First-principles data

| Formula | Space group | Case | Method | Remark | Ionization potential [eV] |
|---|---|---|---|---|---|
| trigonal Mg$_{2}$HgZnTe$_{4}$ (magnesium mercury zinc telluride) | P3m1 | (11$\bar{2}$0) surface plane, thickness t = 4.5 Å | HSEsol | - | 6.22 |
| BaS3 | Aea2 | (100) surface, 10.3 Å film | LDA | - | 4.42 |
| monoclinic Pb$_{2}$RuBiO$_{6}$ (lead ruthenium bismuth oxide) | P2$_{1}$/c | (001) surface plane, thickness t = 12.5 Å | r2SCAN | not the ground state | 4.60 |
| monoclinic RbNaZnS$_{2}$ (rubidium sodium zinc sulfide) | C2/c | (001) surface plane, thickness t = 10.6 Å | MS1 | - | 4.53 |
| Li2Ba2PSb | P-6m2 | (11-20) surface, 7.0 Å film | PBEsol | - | 2.99 |
| NaCaCoH6 | F-43m | (110) surface, 9.8 Å film | PBEsol | - | 4.60 |
| Sn$_{2}$PtS$_{6}$ (tin platinum sulfide) | - | neutral V$_{Sn}$ in a sheet, calculated in a cell of 27 atoms | GAM | - | 5.54 |
| MgCd$_{3}$Zn$_{2}$S$_{6}$ (magnesium cadmium zinc sulfide) | - | (10$\bar{1}$0)-oriented film, t$_{film}$ ≈ 12 Å, surface ∥ parent {11-20}_hex, O replacing the outermost S | HSE06 | - | 6.60 |
| monoclinic HfPt$_{3}$S$_{8}$ (hafnium platinum sulfide) | C2/m | 2D sheet, layer count 2 | TASK | - | 6.41 |
| Tl2Cu2SnSe4 | Fmm2 | (110) surface, 12.0 Å film | HISS | - | 6.13 |
| (11$\bar{2}$0) trigonal TlCdSbBr$_{6}$ surface | P312 | thickness t = 3.6 Å | r2SCAN | - | 6.60 |
| (100) tetragonal In$_{2}$BP$_{3}$ surface | I$\bar{4}$m2 | thickness t = 7.5 Å | r2SCAN | - | 4.67 |